formula & symmetry & case & method & remark & result \\
\hline
brownmillerite Sr2In2O5 & Ima2 & Hg substituting for In (6-fold site), 1 in 8 & r2SCAN meta-GGA & doubtful: two programs disagree under PBEsol & net spin moment of the cell 1 μB \\
MgPbSnSe3 & P3m1 & Ga substituting for Sn, 1 in 4 & DFT (PBEsol) & doubtful & net spin moment of the cell 0.212 μB; largest spin moment on one atom 0.052 μB \\
AmOBr & - & Y substituting for Am in a sheet, 25% Y & PBEsol+U & - & net spin moment of the cell 18 μB; largest spin moment on one atom 5.317 μB \\
Cs4AuBr3 & Cmmm & Te substituting for Br (site 1 of 2), 1 in 12 & r2SCAN meta-GGA & - & net spin moment of the cell 1 μB \\
In$_5$AlP$_2$As$_4$ & P3m1, #156 & Ti$_{\mathrm{In}}$ defect (site 2 of 5), doped with 20% titanium & DFT (PBEsol) & - & net spin moment of the cell 1 μB; largest spin moment on one atom 0.750 μB \\
Mg$_4$HfSnO$_8$ & F$\bar{4}$3m, #216 & neutral Li$_{\mathrm{i}}$ defect, 28-atom host supercell & HSE06 hybrid DFT & doubtful & net spin moment of the cell 0.500 μB; largest spin moment on one atom 0.131 μB \\
cubic BaZrO$_3$ & - & P$_{\mathrm{O}}$ defect, doped with 8.33% phosphorus & PBEsol+SOC & - & net spin moment of the cell 0.999 μB; largest spin moment on one atom 0.296 μB; largest orbital moment on one atom, in size 0.019 μB \\
Fe-langasite Sr$_3$Fe$_3$Si$_2$SbO$_{14}$ & - & Ni$_{\mathrm{Fe}}$ defect, 1 of 6 replaced & vdW-DF2 & not the ground state & net spin moment of the cell 28 μB; largest spin moment on one atom 4.004 μB \\
K$_6$InTe$_4$Cl & P6$_3$mc, #186 & I$_{\mathrm{Te}}$ defect (4-fold site), 1 of 8 replaced & DFT-LDA & doubtful: the moment doesn't fit the electron count, so bands are partly filled on this k-mesh & net spin moment of the cell 0.503 μB; largest spin moment on one atom 0.078 μB \\
BiAlB$_2$O$_6$ & C2, #5 & F$_{\mathrm{O}}$ defect (site 2 of 3), 1 of 24 replaced & r2SCAN meta-GGA & doubtful: it relaxed to a cell whose proportions differ from the given one's by over 8% & net spin moment of the cell 1 μB; largest spin moment on one atom 0.162 μB \\
Fe$_6$PtPdNi$_4$ & P4mm, #99 & Cu$_{\mathrm{Ni}}$ defect (site 3 of 4), doped with 12.5% copper & DFT-LDA & doubtful: differences from other cells or methods may come from unequal k-meshes, smearings or other settings & net spin moment of the cell 37.1 μB; largest spin moment on one atom 2.621 μB \\
GaAl$_4$P$_4$As & I$\bar{4}$, #82 & neutral V$_{\mathrm{Ga}}$ defect, 40-atom host supercell & BLYP+SOC & - & net spin moment of the cell 2.992 μB; largest spin moment on one atom 0.253 μB; largest orbital moment on one atom, in size 0.001 μB \\
LiRuBi2O6 & P21/c & neutral Bi-on-Li antisite, 40-atom cell & vdW-DF2 & not the ground state; doubtful: the moment doesn't fit the electron count, so bands are partly filled on this k-mesh & net spin moment of the cell 9.774 μB; largest spin moment on one atom 1.598 μB \\
Ga$_3$Al$_5$P$_8$ & R3m, #160 & neutral V$_{\mathrm{Ga}}$ defect (site 3 of 3), 48-atom host supercell & optB88-vdW & doubtful: the moment doesn't fit the electron count, so bands are partly filled on this k-mesh & net spin moment of the cell 0.750 μB; largest spin moment on one atom 0.234 μB \\
chalcopyrite ZnSnSb$_2$ & - & Pb$_{\mathrm{Zn}}$ defect, 1 of 10 replaced & DFT-LDA & doubtful & net spin moment of the cell 0.436 μB; largest spin moment on one atom 0.074 μB \\
Cs3MnI5 & I4/mcm & neutral I vacancy (next to 1 Mn), 36-atom cell & r²SCAN+rVV10 & - & net spin moment of the cell 19 μB; largest spin moment on one atom 4.508 μB \\
gasparite-(La) (LaAsO$_4$) & - & Ge$_{\mathrm{As}}$ defect, 1 of 4 replaced & BEEF-vdW & - & net spin moment of the cell 1 μB; largest spin moment on one atom 0.555 μB \\
KLi$_6$BiO$_6$ & R$\bar{3}$m, #166 & Si$_{\mathrm{Bi}}$ defect, 1 of 4 replaced & r2SCAN meta-GGA & - & net spin moment of the cell 1 μB; largest spin moment on one atom 0.134 μB \\
ZnTiN$_2$ & I$\bar{4}$2d, #122 & neutral F$_{\mathrm{i}}$ defect, 40-atom host supercell & HSE06 hybrid DFT & doubtful & net spin moment of the cell 1 μB \\
rhombohedral double perovskite Ba$_2$BiTaO$_6$ & - & Mg$_{\mathrm{Bi}}$ defect, 1 of 4 replaced & r²SCAN+rVV10 & doubtful & net spin moment of the cell 0.343 μB; largest spin moment on one atom 0.018 μB \\
K$_2$Cr$_2$O$_7$ & C2/c, #15 & neutral V$_{\mathrm{Cr}}$ defect, 44-atom host supercell & r2SCAN meta-GGA & - & net spin moment of the cell 6 μB; largest spin moment on one atom 1.707 μB \\
NaTlS$_3$ & Cm, #8 & As$_{\mathrm{S}}$ defect (next to 2 S), 1 of 18 replaced & DFT (PBEsol) & - & net spin moment of the cell 1 μB; largest spin moment on one atom 0.214 μB \\
CaMg$_6$VO$_8$ & P4/mmm, #123 & neutral vanadium-on-Mg antisite defect (site 2 of 3), 32-atom host supercell & r²SCAN+D3(BJ)-ATM & - & net spin moment of the cell 9 μB; largest spin moment on one atom 2.379 μB \\
Ag3NO3Se & R3c & Mn substituting for Ag, 1 in 12 & r²SCAN+rVV10 & doubtful: the moment doesn't fit the electron count, so bands are partly filled on this k-mesh & net spin moment of the cell 5.036 μB; largest spin moment on one atom 4.190 μB \\
InGaPAs & R3m, #160 & neutral V$_{\mathrm{Ga}}$ defect (site 4 of 4), 48-atom host supercell & r²SCAN+D3(BJ) & doubtful: the moment doesn't fit the electron count, so bands are partly filled on this k-mesh & net spin moment of the cell 1.219 μB; largest spin moment on one atom 0.408 μB \\
cubic SrTiO3 & Pm-3m & neutral Ti-on-Sr antisite, 40-atom cell & r²SCAN+D3(BJ)-ATM & doubtful: the cell's symmetry or starting geometry may have kept it from a lower structure & net spin moment of the cell 2 μB; largest spin moment on one atom 1.668 μB \\
delafossite LaCuO$_2$ & - & Cd$_{\mathrm{La}}$ defect, 1 of 8 replaced & DFT (PBEsol) & - & net spin moment of the cell 0.992 μB; largest spin moment on one atom 0.089 μB \\
IrAsTe & P2$_1$3, #198 & neutral Ir$_{\mathrm{Te}}$ defect, 48-atom host supercell & r²SCAN+rVV10 & - & net spin moment of the cell 1 μB; largest spin moment on one atom 0.445 μB \\
Ga$_2$AlAs$_2$Sb & Pm, #6 & neutral V$_{\mathrm{As}}$ defect (site 4 of 4), 24-atom host supercell & r2SCAN meta-GGA & doubtful & net spin moment of the cell 0.480 μB; largest spin moment on one atom 0.042 μB \\
Ca4IrO6 & R-3c & Al substituting for Ir, 1 in 4 & HSE06 hybrid DFT & - & net spin moment of the cell 4 μB \\
tetradymite-type Sb$_2$SeTe$_2$ & - & Mo$_{\mathrm{Sb}}$ defect, 1 of 14 replaced & r²SCAN+rVV10 & - & net spin moment of the cell 3 μB; largest spin moment on one atom 2.235 μB \\
Ba$_2$CN$_2$Br$_2$ & C2/m, #12 & Se$_{\mathrm{Br}}$ defect, 1 of 8 replaced & TM & - & net spin moment of the cell 1 μB; largest spin moment on one atom 0.455 μB \\